First-principles data

r2SCAN predicts that Mg2CoPN4 in I-42m has a magnetic moment per atom of 0.0 μ_B/atom.